DFT results

magnesium nitride (space group #167) | r2SCAN meta-GGA | ρ: 2.80 g/cm³ | formation energy with respect to competing phases: 56 meV/atom | atomisation energy per atom: 3.81 eV atom⁻¹; vs lab value: Mg3N2 (Ia-3): cohesive energy = 3.8417 eV per atom (enthalpy of atomisation at 298.15 K); Mg3N2 (body-centred cubic, Ia-3): density = 2.71 g/cm³
BaZn2Sb2 (space group #62) | r2SCAN meta-GGA | net magnetic moment μ: 0.00 Bohr magnetons per atom
Ta2ReAu3 (space group #123) | r2SCAN meta-GGA | heat of formation: -0.11 eV atom⁻¹
TlScSe2 (space group #194) | HSE06 hybrid DFT | calculated smallest direct gap: 2.05 eV
HfTaP2 (space group Imm2), (112) surface | r2SCAN meta-GGA | surface energy σ: 1.79 J m-2
LiCaSb (space group #62) | r2SCAN meta-GGA | atomic volume: 24.6 Å3/atom
HfPo2O6 (space group Immm), (011) surface | r2SCAN meta-GGA | surface energy σ: 0.92 J m-2
Ag3Sn5P6 (space group #217) | r2SCAN meta-GGA | formation energy with respect to competing phases: 19 meV/atom
Li2SrO (space group P4/nmm) | r2SCAN meta-GGA | atomic volume: 18.9 Å3/atom
SrOs3RhB4 (1-10) surface (space group #2) | r2SCAN meta-GGA | surface energy σ: 1.78 J m-2
CsTa3O8 (space group R-3m), (10-11) surface | r2SCAN meta-GGA (remark: perhaps lowered by a distortion) | surface energy σ: 0.71 J m-2
scheelite-type yttrium arsenate | Boltzmann equation in r²SCAN | relative coherence contribution to the lattice thermal conductivity at 300 K (BTE, r2SCAN): 2.56 % | ratio of κL in the most conductive direction to that in the least conductive at 300 K (Boltzmann transport, r²SCAN): 1.44 | 300 K lattice thermal conductivity (LTC) in the lowest-κ direction from r2SCAN Boltzmann transport calculations: 8.99 W m⁻¹ K⁻¹ | mean relative phonon linewidth at 300 K (BTE, r2SCAN): 1.06 % | Tr(κL)/3 at 300 K from DFT (r2SCAN) and the Boltzmann transport equation: 11.61 W m⁻¹ K⁻¹
GaAl3Sb4 (space group #215) | r²SCAN+rVV10 | shear modulus G: 33 GPa | E: 82 GPa
LiLuAl4C4 (space group #164) | r2SCAN meta-GGA | net magnetic moment μ: 0.00 Bohr magnetons per atom
NiPtO3 (space group R-3), temperature: 300, mass of: Pt, mass: 58.7 | Boltzmann equation in r²SCAN+U, with Pt's mass set to 58.7 | mean phonon Γ/ω at 300 K (r2SCAN+U BTE, atomic mass of one species altered): 0.80 % | κC/(κP + κC) at T = 300 K (phonon BTE, r2SCAN+U, mass substitution on one element): 0.92 % | relative contribution of four-phonon processes to the scattering of heat-carrying modes at 300 K, from the r²SCAN+U Boltzmann transport equation with the atomic mass of one element modified: 4.5 % | κ-weighted median phonon MFP at 300 K with mass substitution on one element (Boltzmann transport, r2SCAN with Hubbard U): 94.2 nm
Zr5Zn3 (space group #229) | r2SCAN meta-GGA | ρ: 6.96 g/cm³ | atomisation energy per atom: 4.25 eV atom⁻¹ | density of states at the Fermi level: 0.948 per eV per atom
BeHfN2 (01-12) surface (space group #166) | r2SCAN meta-GGA | surface energy σ: 1.09 J m-2
Rb2MgMnF6 (space group Fm-3m), temperature: 300 | r²SCAN+U (remark: without scattering by spins) | lattice thermal conductivity along the most conductive direction at 300 K (BTE, r2SCAN+U): 3.34 W m⁻¹ K⁻¹ | κl,avg (300 K, isotopically pure, BTE, r²SCAN+U): 3.35 W m⁻¹ K⁻¹ | lattice thermal conductivity along the a axis at 300 K from the Boltzmann transport equation with r2SCAN+U: 3.34 W m⁻¹ K⁻¹ | lattice contribution to the thermal conductivity along b at 300 K (Peierls–Boltzmann equation, r2SCAN with a Hubbard U correction): 3.34 W m⁻¹ K⁻¹ | lattice thermal conductivity along the c axis at 300 K (BTE, r2SCAN+U): 3.34 W m⁻¹ K⁻¹
ReOsAl (space group #107) | r2SCAN meta-GGA | shear modulus G: 151 GPa | E: 383 GPa
thorium(IV) phosphide (space group #220) | TASK | calculated TASK lowest direct band gap minus fundamental band gap: 0.06 eV
neodymium monosilicate (space group #14) | HSE06 hybrid DFT (remark: 4f levels left out) | calculated smallest direct gap: 6.44 eV
Sr2SnAsF3 (space group #156) | HSE06 hybrid DFT | calculated smallest direct gap: 2.40 eV
Cd2ZnAs6 (space group #22) | HSE06 hybrid DFT | calculated bandgap energy: 0.96 eV
α-SrCN2 (space group Pnma) | HSEsol | net magnetic moment μ: 0.00 Bohr magnetons per atom